According to r2SCAN ΔSCF on r2SCAN+rVV10 geometries, a Cl atom (in ClZr; bonded to Zr) of the adsorbed product of the step O-H* + (O)2ZrCl2* → (O)3ZrCl* + HCl (earlier: ZrCl4 binds at O-H and loses Cl as HCl, then the grafted group loses Cl as HCl to another O-H) on amorphous SiO2 with 4.1 OH groups/nm² (adsorption density 0.69 nm⁻²) (remark: not checked against measurements; one small patch, and a learned potential made the glass; the surface is metastable, as it has a lower form; the product may have lower forms) has a Cl 2p3/2 XPS chemical shift referenced to the Cl atom bonded to Zr in the free ZrCl4 molecule of -0.96 eV, an initial-state contribution to the Cl 2p3/2 core-level shift relative to Cl bonded to Zr in gas-phase ZrCl4 of -0.51 eV and a final-state contribution to the Cl 2p3/2 core-level shift relative to Cl bonded to Zr in gas-phase ZrCl4 of -0.45 eV.

According to PBE0-D3(BJ), the gas-phase reaction NbCl5(NMe3) → NbCl5 + NMe3 has an initial-state Nb-N bond length for the ligand that is lost of 2.528 Å, a total Mayer-Wiberg bond order to the leaving ligand of 0.29, a relaxed force constant (1/compliance constant) of the scissile bond of 55 N/m, a Bader fragment charge of the leaving ligand before dissociation of 0.12 e and a vertical electronic dissociation energy (unrelaxed fragments) of 151 kJ/mol.

According to r2SCAN+rVV10 on rescaled rev-vdW-DF2 geometries, Al in place of one Si atom 4.6 Å below the Si-terminated NiSi2(111) surface (remark: the same calculation in rev-vdW-DF2 missed its lab check on pure metals) has an energy to replace one silicon atom with aluminum using the elemental solids as reservoirs of -0.85 eV.

At the rev-vdW-DF2//r2SCAN+rVV10 level, adsorbed CH2F2 on hydroxylated alpha-Al2O3(0001), 15.3 bridging OH/nm² (undissociated, 0.73 molecules/nm²) (remark: not checked against measurements) shows an E_slab+ads − E_slab − E_ads,free of -0.31 eV.

According to transition-state theory on optB88-vdW//r2SCAN+rVV10, the reaction Mo(CO)6 → MoC6O6(NH2)* (in which the surface's Si-N bond parts, with what it took from the surface in brackets) at a full inhibitor layer of acetic acid (bound by AcOH + NH2* → C2H3O2* + NH3; 4.3 per nm²) on amorphous Si3N4 surface with 4.3 NH2 nm⁻² and 4.3 NH nm⁻² (1.16 nm² surface unit cell, gas-phase pressure of 10 Pa) (remark: not checked against measurements; its edge-sharing tetrahedra may be unusually reactive; one patch of a glass that a learned potential made; the slab has a lower form; with estimated vibrations) has a log10(r_net / s⁻¹) per site at 150 °C, competing reactions neglected of -12.5, a log10(r_net / s⁻¹) per site at 250 °C, competing reactions neglected of -10.2 and a log10(r_net / s⁻¹) per site at 350 °C, competing reactions neglected of -8.9.

At the optB88-vdW//rev-vdW-DF2 level, the Cl adatom on Si-terminated C54-TiSi2(111) with 18.4 preadsorbed Si atoms per nm² (lateral cell area: 1.36 nm²) (remark: the same calculation in rev-vdW-DF2 missed its lab check on clean surfaces; the surface itself rearranges; the layer rearranges into a lower form than its reference; an adsorbed state may be short-lived; the layer is metastable) shows a chemisorption or physisorption energy (negative if bound) of -4.33 eV and a shift in adsorption energy vs. the clean surface (positive if weaker) of -1.07 eV.

According to rev-vdW-DF2, an adlayer of tmm on Al-terminated RuAl(100) (1.07 nm² cell, tmm: trimethylenemethane) (remark: a forced packing, past saturation) has an eΦ at an adsorbate coverage of 4.7 per nm² of 5.01 eV, an adsorbate Bader charge, averaged over the adlayer, at 4.7 adsorbates/nm² of -1.34 e, an eΦ at an adsorbate coverage of 5.6 per nm² of 4.77 eV and an adsorbate Bader charge, averaged over the adlayer, at 5.6 adsorbates/nm² of -1.21 e.

At the CCSD(T)//PBE0-D3(BJ) level, the gas-phase reaction GaI3 + H2O → GaI2(OH) + HI (remark: not checked against measurements) shows an enthalpy change of the reaction at 298 K of 67.7 kJ/mol.

At the transition-state theory on RPBE with r2SCAN+rVV10's prefactor level, a single Au adatom at a B step (with a triangular microfacet) of Cu(111) (remark: the same calculation in r2SCAN+rVV10 missed its lab check on barriers) shows a rate constant k(25 °C) per path for hops along the step's lower edge of 1.3e+06 s⁻¹, a rate constant k(100 °C) per path for hops along the step's lower edge of 2.1e+07 s⁻¹, a rate constant k(250 °C) per path for hops along the step's lower edge of 5.2e+08 s⁻¹ and a rate constant k(400 °C) per path for hops along the step's lower edge of 3.1e+09 s⁻¹.

According to LAK on r2SCAN geometries, an O atom (bonded to 1 In, 2 Ga and 1 Zn; 2.73 Å from the defect) at interstitial H (charge -1; as H on metal; nearest metals Ga at 1.6 Å, Zn at 2.4 Å, Ga at 3.3 Å, Zn at 3.4 Å and Zn at 3.5 Å) in low-density amorphous structure of InGaZnO4 at 4.75 grams per cubic centimetre (remark: such values missed their lab check; a learned potential made the glass; usually not the lowest form at this charge) has a ¹⁷O quadrupole coupling C_Q (eQV_zz/h) of 2.36 MHz.

At the r²SCAN level, an added hydrogen atom in amorphous TiSi (averaged over cells) (remark: not checked against measurements; a learned potential made the glass) shows a zero-point correction to the solution energy at the most stable site (from H2 gas) of 0.09 eV, a zero-point correction to the activation energy of permeation (from H2 gas) of 0.05 eV and a zero-point correction to the activation energy of diffusion of -0.04 eV.

According to scalar-relativistic Hartree-Fock, a two-atom system of uncharged Na and W in free space (state: lowest found, energy reference: free atoms) (remark: not checked against measurements; lacks spin-orbit coupling, which matters here) has an interaction energy ΔE_int at 1.5 Å of 14.83 eV, an interaction energy ΔE_int at 1.6 Å of 10.58 eV, an interaction energy ΔE_int at 1.8 Å of 5.625 eV, an interaction energy ΔE_int at 2 Å of 3.066 eV, an interaction energy ΔE_int at 2.2 Å of 1.636 eV and an interaction energy ΔE_int at 2.4 Å of 0.812 eV.

At the r2SCAN+rVV10 level, a free-standing (111) film of 3 cation layers cut from monoclinic (P21/c) Hf0.5Zr0.5O2 (Hf and Zr in alternate planes, with 4 × (O replaced by 2 F) on each face per 49 Å² cell) (remark: not checked against measurements) shows a mean bond length in cation plane 1 from each surface, averaged over both sides of 2.093 Å and a mean bond length in cation plane 2 from each surface, averaged over both sides of 2.135 Å.

According to r2SCAN ΔSCF, the vacancy–tin complex (Vac_O–Sn_Hf) in monoclinic HfO2 (P21/c) (charge 0, on the O site with 3 Hf at 2.04 to 2.14 Å, atom: O with 3 Hf at 2.14 to 2.24 Å and 1 Sn at 2.38 Å, 2.4 Å from the defect) (remark: such values missed their lab check) has an O 1s XPS chemical shift vs. the equivalent site in the defect-free crystal of -0.45 eV, an O 1s core-level binding energy shift relative to the average over O sites in the perfect crystal of -0.21 eV, an O 1s initial-state CLS vs. the equivalent site in defect-free bulk of -0.23 eV and a final-state term of the O 1s CLS (referenced to the equivalent site in the defect-free bulk) of -0.22 eV.

According to transition-state theory with Eckart tunneling on PW6B95-D3(BJ)//ωB97X-D3(BJ), the gas-phase oxidative addition Ir(acac)(CO)2 + N2H4 → Ir(acac)(NH2)2(CO)2 (acac: acetylacetonate) (remark: the same calculation in ωB97M-V missed its lab check on rates; spin-contaminated; may be far slower at low pressure) has a log10 k at 100 °C (high-pressure limit, k in cm³ molecule⁻¹ s⁻¹) of -42.5, a log10 k at 200 °C (high-pressure limit, k in cm³ molecule⁻¹ s⁻¹) of -36.5, a log10 k at 300 °C (high-pressure limit, k in cm³ molecule⁻¹ s⁻¹) of -32.6 and a log10 k at 400 °C (high-pressure limit, k in cm³ molecule⁻¹ s⁻¹) of -29.7.

At the r2SCAN+rVV10//rev-vdW-DF2 level, BCl3_ads on molybdenum (110) (remark: the same calculation in rev-vdW-DF2 missed its lab check on binding energies) shows a harmonic free energy of adsorption at 10 Pa and 200 °C of -1.14 eV, a harmonic free energy of adsorption at 10 Pa and 300 °C of -0.89 eV and a harmonic free energy of adsorption at 10 Pa and 400 °C of -0.64 eV.